First-principles data

| formula | symmetry | functional | result |
|---|---|---|---|
| Ag3OsCl8 | C222 | r²SCAN+rVV10 | EFG tensor eigenvalue Vzz for Os -5.98 ×10²¹ V/m²; osmium electric field gradient (EFG) asymmetry parameter 0.17; Os quadrupolar coupling constant CQ (absolute value) 124 MHz; highest pure quadrupole resonance frequency of osmium 62.5 MHz |
| La8CoRhPt2 | P2/m | r2SCAN | EFG tensor eigenvalue Vzz for Pt -36.0 ×10²¹ V/m²; platinum electric field gradient (EFG) asymmetry parameter 0.59 |
| Co4NiPt | Pmmm | r2SCAN | EFG tensor eigenvalue Vzz for Ni 0.53 ×10²¹ V/m²; nickel electric field gradient (EFG) asymmetry parameter 0.05; Ni quadrupolar coupling constant CQ (absolute value) 2.09 MHz; highest pure quadrupole resonance frequency of nickel 1.04 MHz; EFG tensor eigenvalue Vzz for Pt -14.1 ×10²¹ V/m²; platinum electric field gradient (EFG) asymmetry parameter 0.71 |
| Cs3AuCl2 | Immm | r²SCAN+rVV10 | EFG tensor eigenvalue Vzz for Au 0.84 ×10²¹ V/m²; gold electric field gradient (EFG) asymmetry parameter 0.50; Au quadrupolar coupling constant CQ (absolute value) 11.1 MHz; highest pure quadrupole resonance frequency of gold 5.77 MHz |
| Sc2MgAu2 | P4/mbm | r2SCAN | EFG tensor eigenvalue Vzz for Au 22.4 ×10²¹ V/m²; gold electric field gradient (EFG) asymmetry parameter 0.58; Au quadrupolar coupling constant CQ (absolute value) 296 MHz; highest pure quadrupole resonance frequency of gold 156 MHz |
| Rh7Ir2 | P-31m | r2SCAN | EFG tensor eigenvalue Vzz for Ir 1.51 ×10²¹ V/m²; iridium electric field gradient (EFG) asymmetry parameter 0.00; Ir quadrupolar coupling constant CQ (absolute value) 29.7 MHz; highest pure quadrupole resonance frequency of iridium 14.9 MHz |
| SrAg2Au4 | I4/mmm | r2SCAN | EFG tensor eigenvalue Vzz for Au -14.3 ×10²¹ V/m²; gold electric field gradient (EFG) asymmetry parameter 0.97; Au quadrupolar coupling constant CQ (absolute value) 189 MHz; highest pure quadrupole resonance frequency of gold 108 MHz |
| ZrMnCo2Ir2Al2 | P-4m2 | r2SCAN | EFG tensor eigenvalue Vzz for Mn 0.24 ×10²¹ V/m² |
| Ni4AuGa | C2/m | r2SCAN | EFG tensor eigenvalue Vzz for Au 9.89 ×10²¹ V/m²; gold electric field gradient (EFG) asymmetry parameter 0.02; Au quadrupolar coupling constant CQ (absolute value) 131 MHz; highest pure quadrupole resonance frequency of gold 65.4 MHz |
| Sr4Pt2Al3 | C2/m | r2SCAN | EFG tensor eigenvalue Vzz for Pt 14.3 ×10²¹ V/m²; platinum electric field gradient (EFG) asymmetry parameter 0.19 |
| Au2PdAl | Cmcm | r2SCAN | EFG tensor eigenvalue Vzz for Au -12.6 ×10²¹ V/m²; gold electric field gradient (EFG) asymmetry parameter 0.52; Au quadrupolar coupling constant CQ (absolute value) 167 MHz; highest pure quadrupole resonance frequency of gold 87.1 MHz |
| TaNiAu | Imm2 | r2SCAN | EFG tensor eigenvalue Vzz for Au 6.23 ×10²¹ V/m²; gold electric field gradient (EFG) asymmetry parameter 0.49; Au quadrupolar coupling constant CQ (absolute value) 82.4 MHz; highest pure quadrupole resonance frequency of gold 42.8 MHz |
| Sr3MgIrO6 | R-3c | r2SCAN | EFG tensor eigenvalue Vzz for Ir -26.4 ×10²¹ V/m²; iridium electric field gradient (EFG) asymmetry parameter 0.28; Ir quadrupolar coupling constant CQ (absolute value) 520 MHz; highest pure quadrupole resonance frequency of iridium 263 MHz |
| AlCrIrO6 | P4_2nm | r²SCAN+U | EFG tensor eigenvalue Vzz for Ir -32.7 ×10²¹ V/m²; iridium electric field gradient (EFG) asymmetry parameter 0.85; Ir quadrupolar coupling constant CQ (absolute value) 646 MHz; highest pure quadrupole resonance frequency of iridium 360 MHz |
| Ca5Si2Bi2 | Cmce | r²SCAN+rVV10 | EFG tensor eigenvalue Vzz for Si -0.71 ×10²¹ V/m²; silicon electric field gradient (EFG) asymmetry parameter 0.60; EFG tensor eigenvalue Vzz for Bi 20.0 ×10²¹ V/m²; bismuth electric field gradient (EFG) asymmetry parameter 0.20 |
| BaIrGa | P4/nmm | r²SCAN+rVV10 | EFG tensor eigenvalue Vzz for Ir 26.6 ×10²¹ V/m²; iridium electric field gradient (EFG) asymmetry parameter 0.00 |
| SrAu2Zn | R-3m | r2SCAN | EFG tensor eigenvalue Vzz for Au 20.7 ×10²¹ V/m²; gold electric field gradient (EFG) asymmetry parameter 0.00 |
| Ba2Au3Sn6 | P-62m | r2SCAN | EFG tensor eigenvalue Vzz for Au -4.66 ×10²¹ V/m²; gold electric field gradient (EFG) asymmetry parameter 0.11 |
| La2IrIn | Cmcm | r2SCAN | EFG tensor eigenvalue Vzz for Ir -49.6 ×10²¹ V/m²; iridium electric field gradient (EFG) asymmetry parameter 0.13 |
| CaMgPt2Al | I-4m2 | r2SCAN | EFG tensor eigenvalue Vzz for Pt -23.2 ×10²¹ V/m²; platinum electric field gradient (EFG) asymmetry parameter 0.49 |
| YPtAu | Cmcm | r2SCAN | EFG tensor eigenvalue Vzz for Pt 27.0 ×10²¹ V/m²; platinum electric field gradient (EFG) asymmetry parameter 0.99; EFG tensor eigenvalue Vzz for Au -17.7 ×10²¹ V/m²; gold electric field gradient (EFG) asymmetry parameter 0.05 |
| Y5AgSn3 | P6_3/mcm | r2SCAN | EFG tensor eigenvalue Vzz for Ag -5.05 ×10²¹ V/m²; silver electric field gradient (EFG) asymmetry parameter 0.00; EFG tensor eigenvalue Vzz for Sn 8.99 ×10²¹ V/m²; tin electric field gradient (EFG) asymmetry parameter 0.09 |
| La4AuGe3 | Pmm2 | r2SCAN | EFG tensor eigenvalue Vzz for Au 30.8 ×10²¹ V/m²; gold electric field gradient (EFG) asymmetry parameter 0.54; Au quadrupolar coupling constant CQ (absolute value) 408 MHz; highest pure quadrupole resonance frequency of gold 214 MHz |
| LaPt4Bi12 | Im-3 | r²SCAN+rVV10 | EFG tensor eigenvalue Vzz for Pt 2.45 ×10²¹ V/m²; platinum electric field gradient (EFG) asymmetry parameter 0.00 |